Computed values

## product complex of the gas-phase protolysis Ti(N(CH3)2)3Cp + N2H4 → Ti(N(CH3)2)2(NH2NH)Cp + HN(CH3)2, spin singlet
ωB97X-D3(BJ) results
Ti–N distance (bond broken in the reaction): 3.99 Å
Ti–N Mayer BO (bond cleaved in the reaction): 0.03
H–N distance (bond broken in the reaction): 3.15 Å
H–N Mayer BO (bond cleaved in the reaction): 0.00
separation of the titanium and nitrogen atoms between which the reaction forms a bond: 1.94 Å
Mayer bond order (MBO) of the Ti–N bond created during the reaction: 1.44